DFT results

Calculations on the reaction Ta(NtBu)(NMe2)3 → Ta(NtBu)(NMe2)2* + NMe2* (Ta(NtBu)(NMe2)3 = (tert-butylimido)tris(dimethylamido)tantalum) at a full inhibitor layer of (dimethylamino)trimethylsilane (bound by SiMe3(NMe2) → SiC5H14N* + ½ H2; 1.9 per nm²) on clean Ru(0001) (1.57 nm² supercell) with rev-vdW-DF2//r2SCAN+rVV10 (remark: not checked against measurements; from a constrained structure, not a true saddle; the inhibitors move aside, over an unknown barrier) yield a transition-state energy (relative to the separated reactants) of 1.80 eV, an activation barrier (from the adsorbed state) of 1.97 eV and a shift of the transition-state energy by the inhibitor (inhibited less uninhibited surface, each at its best site) of 4.71 eV.

Calculations on tBuNH2 adsorbed on bare CoSi2(111), ending in a Si-Co-Si trilayer (intact molecule, surface coverage 0.91 nm^-2) with vdW-DF2 yield a shortest bond from adsorbate N to surface Si of 2.12 Å.

With PBE0-D3(BJ)//ωB97X-D3(BJ), we obtain for the gas-phase dissociative ionization e⁻ + GaMe(iPr) → GaMe + iPr⁺ + 2 e⁻ (remark: not checked against measurements) a thermochemical threshold energy at 0 K of 8.40 eV.

Calculations on Al3Li (space group Pm-3m) (0.2 at.% excess Al) with r2SCAN + dilute-defect thermodynamics (remark: this method missed its lab check on diffusion in compounds) yield an effective activation energy at 300 °C of diffusion by the Al vacancy, formation plus migration of 1.68 eV, an effective activation energy at 300 °C of diffusion by the Al antisite-vacancy pair, formation plus migration of 2.02 eV, an effective activation energy at 300 °C of diffusion by the Li antisite-vacancy pair, formation plus migration of 2.03 eV, an effective activation energy at 300 °C of diffusion by the divacancy, formation plus migration of 2.04 eV, an effective activation energy at 300 °C of diffusion by the Al interstitial, formation plus migration of 2.46 eV and an effective activation energy at 300 °C of diffusion by the Li interstitial, formation plus migration of 2.44 eV.

With r²SCAN, we obtain for an O atom (bonded to 2 Ga and 1 Zn; 3.44 Å from the defect) at interstitial H (charge +1; as a hydroxyl; nearest metals Zn at 2.3 Å, In at 2.7 Å, In at 2.7 Å, In at 2.8 Å and Zn at 3.0 Å) in amorphous InGaZnO₄ quenched at 3 K/ps (remark: such values missed their lab check; a learned potential made the glass) a quadrupole coupling C_Q of ¹⁷O of 4.98 MHz and a field-gradient asymmetry η of 0.68.

Calculations on the C54 TiSi₂ (101) twin boundary with Si substituting for Ti (2.49 at./nm² of solute, a < b < c) with PBEsol + Landauer transport (remark: the same calculation in r2SCAN missed its lab check on pure metals' clean boundaries; may not be converged) yield a specific resistance added to the clean boundary's of 0.354 fΩ m², a specific resistance of 1.32 fΩ m², a mean electron reflection probability of 46.0 % and a Landauer conductance per area of 0.3474 ×10¹⁵ S/m².

Calculations on star-C4 adsorbed on Ir(211) (star-C4: three bare carbon atoms around a fourth) with r2SCAN+rVV10//rev-vdW-DF2 (remark: the same calculation in rev-vdW-DF2 missed its lab check; the surface itself rearranges) yield a formation energy (against CH4(g) and H2(g)) of 7.17 eV.

Calculations on the recoil ejection of NH from the surface of β-Si3N4(0001) with 6.0 F and 6.0 NH per nm² (NH with 2 N-Si bonds to the surface given 12.06 eV of translational energy straight out along the normal, its N starting 1.32 Å under the highest atom, single run in a 1.50 nm² cell at 0 K) with r2SCAN molecular dynamics yield a greatest force pulling the NH back of 7.78 eV/Å, a rise of the NH at the greatest force of 0.89 Å, an angle of its flight from the normal (as the NH comes clear) of 42 degrees, a kinetic energy of its lateral motion (as the NH comes clear) of 0.39 eV, a kinetic energy of its rotation and vibration (as the NH comes clear) of 0.41 eV and a kinetic energy of the slab (as the NH comes clear) of 2.52 eV.

With scalar-relativistic PBE0, we obtain for a free pair of neutral magnesium and cesium atoms (zero of energy at infinitely separated atoms, lowest electronic state obtained) (remark: not checked against measurements) an interaction energy (1.1 Å apart) of 88.51 eV, an interaction energy (1.2 Å apart) of 64.29 eV, an interaction energy (1.3 Å apart) of 47.30 eV, an interaction energy (1.4 Å apart) of 34.89 eV, an interaction energy (1.5 Å apart) of 25.75 eV and an interaction energy (1.6 Å apart) of 19.05 eV.

Calculations on gaseous GeMe3(CH2Ph) (name: (benzyl)trimethylgermane) with r2SCAN-D4//ωB97X-D3(BJ) (remark: not checked against measurements) yield a vertical ionization energy of 7.97 eV and an adiabatic ionization energy of 7.53 eV.

With ωB97M-V/C-PCM//B3LYP-D4, we obtain for the aqueous reaction Si(OH)2(CH3)(OSiH3) + NH3 → Si(OH)2(CH3)(NH2) + SiH3(OH) (undissociated molecules at 1 mol/L in pure water, no explicit solvent) (remark: checked against only a few measurements) a Gibbs energy of reaction at 25 °C of 60.2 kJ/mol.

Calculations on gaseous W(CO)2(PH3) (name: dicarbonyl(phosphine)tungsten) with binary-encounter-Bethe (BEB) theory on Hartree-Fock orbitals with an ωB97M-V threshold (remark: not checked against measurements; Hartree-Fock's electronic state may differ from DFT's) yield a peak total electron-impact ionization cross section of 17.5 Å² and an electron energy at the peak of the ionization cross section of 70 eV.